{"compound": "RbKNaAuF6", "space_group": "F-43m", "method": "DFT-PBEsol", "E_form [eV atom⁻¹]": -2.00}
{"compound": "InAl4N5", "space_group": "Imm2", "method": "DFT (r2SCAN)", "lattice parameter a [angstrom]": 3.162, "unit cell dimension b [angstrom]": 15.95, "c-axis length [angstrom]": 4.480, "mass per unit volume [g/cm³]": 4.305, "average nearest-neighbor distance [angstrom]": 1.909}
{"compound": "C4H4As8", "space_group": "P21/c", "method": "DFT (r2SCAN)", "average volume per atom [Å³ per atom]": 19.1}
{"compound": "InSbSSe2", "space_group": "P3m1", "method": "rev-vdW-DF2", "directional harmonic mean hole mass ⟨1/m_h*⟩⁻¹ [m0]": 0.446}
{"compound": "VZn3", "space_group": "P63/mmc", "method": "PBEsol+DMFT", "computed bandgap energy [eV]": 0.00}
{"compound": "Bi2Te3", "space_group": "P-3m1", "method": "rev-vdW-DF2", "electron band mass [m0]": 0.10, "experiment": "Bi2Te3 (tetradymite, R-3m): electron mass 0.58 m_e (density-of-states)"}
{"compound": "Li2C2N2SeS", "space_group": "Pm", "method": "DFT-PBEsol", "mean first-shell distance ⟨R⟩ for the Li site [angstrom]": 1.919}
{"compound": "LiHg2GaTe4", "space_group": "I-42m", "method": "DFT (r2SCAN)", "mass per unit volume [g/cm³]": 6.269, "average nearest-neighbor distance [angstrom]": 2.705, "lattice parameter a [angstrom]": 6.482, "c-axis length [angstrom]": 12.46, "average Li-site bond length (4 nearest neighbors) [angstrom]": 2.774}
{"compound": "Al6Si5", "space_group": "R-3c", "method": "hybrid DFT (HSE06)", "computed bandgap energy [eV]": 1.03}
{"compound": "C26H12F2N2O4", "space_group": "P21/c", "system": "at 2 GPa", "method": "HSE06+D3", "computed bandgap energy [eV]": 2.31}
{"compound": "Co2InAg3Cu4", "space_group": "Amm2", "method": "DFT-PBEsol", "density of states within about 0.2 eV of the Fermi energy [states/eV per atom]": 0.737, "spin polarization around the Fermi energy [%]": -54.59, "maximum local spin moment [Bohr magnetons]": 1.516}
{"compound": "Sn2H7N3O2", "space_group": "P-1", "method": "DFT (LDA)", "remark": "doubtful", "directional harmonic mean hole mass ⟨1/m_h*⟩⁻¹ [m0]": 1.520}
{"compound": "Sc2ZrTiCo4", "space_group": "P4/mmm", "system": "(100) biaxial strain, ε = +3.6%", "method": "DFT (r2SCAN)", "remark": "doubtful", "computed bandgap energy [eV]": 0.00}
{"compound": "A15 Zr3Sn", "space_group": "Pm-3n", "method": "DFT (r2SCAN)", "bulk modulus [GPa]": 106}
{"compound": "SbFeO3", "space_group": "Pnma", "method": "DFT-PBEsol", "remark": "not the ground state; doubtful", "E_form [eV atom⁻¹]": -1.20}
{"compound": "VPtS3Se", "space_group": "Pm", "method": "hybrid DFT (HSE06)", "remark": "doubtful: the cells may differ in a second way, such as a distortion that only some of them made, so their differences needn't come from the stated change", "computed bandgap energy [eV]": 0.73}
{"compound": "Cd2SnZn2Te5", "space_group": "Cc", "method": "DFT-PBEsol", "remark": "doubtful: the cells may differ in a second way, such as a distortion that only some of them made, so their differences needn't come from the stated change", "energy relative to the ordered Imm2 structure [meV per atom]": -9.303}
{"compound": "LiHTe", "space_group": "Pmc21", "method": "HSE06@PBE", "computed direct band gap [eV]": 2.740}
{"compound": "BaPbScNbO6", "space_group": "R3", "method": "SevenNet-0 (machine-learned potential)", "E_form [eV atom⁻¹]": -2.71}
{"compound": "Ti3MoB4", "space_group": "R-3m", "method": "vdW-DF3-opt2", "density of states within about 0.2 eV of the Fermi energy [states/eV per atom]": 0.413}
{"compound": "PtCu8", "space_group": "I4/mmm", "method": "GFN1-xTB (tight binding)", "average volume per atom [Å³ per atom]": 14.2}
{"compound": "C10H8N2", "space_group": "P21/c", "method": "evGW0@r2SCAN", "computed bandgap energy [eV]": 5.83}
{"compound": "GaAl4P4As", "space_group": "I-4", "method": "DFT (r2SCAN)", "C13 [GPa]": 63.98, "C33 [GPa]": 134.7, "C44 [GPa]": 66.59, "Voigt-Reuss-Hill Poisson ratio ν_VRH": 0.253, "empirically estimated Vickers hardness [GPa]": 7.815, "longitudinal acoustic velocity (polycrystalline average) [km s⁻¹]": 7.236}
{"compound": "Nb5Pd", "space_group": "P4/mmm", "method": "DFT-PBEsol", "computed bandgap energy [eV]": 0.00}